DFT results

Compound	Space group	Functional	Result
Mg17In12	I-43m	r²SCAN	Im ε_inter at ħω = 3 eV 6.1; Im ε_inter at ħω = 5 eV 1.1
BaCaRhGa	R3m	r²SCAN+rVV10	Im ε_inter at ħω = 0.5 eV 95; Im ε_inter at ħω = 0.75 eV 45; Im ε_inter at ħω = 1 eV 21; Im ε_inter at ħω = 1.25 eV 14; Im ε_inter at ħω = 1.5 eV 16; Im ε_inter at ħω = 2 eV 9.4
CaNiIn intermetallic	C2/m, #12	r²SCAN	Im ε_inter at ħω = 0.5 eV 69; Im ε_inter at ħω = 0.75 eV 37; Im ε_inter at ħω = 1 eV 29; Im ε_inter at ħω = 1.25 eV 27; Im ε_inter at ħω = 1.5 eV 22; Im ε_inter at ħω = 2 eV 13
Fr₃AuPo	P6₃/m, #176	r²SCAN+rVV10	Im ε_inter at ħω = 0.5 eV 9.8; Im ε_inter at ħω = 0.75 eV 0.25; Im ε_inter at ħω = 1 eV 0.26; Im ε_inter at ħω = 1.25 eV 0.89; Im ε_inter at ħω = 1.5 eV 0.54; Im ε_inter at ħω = 2 eV 0.68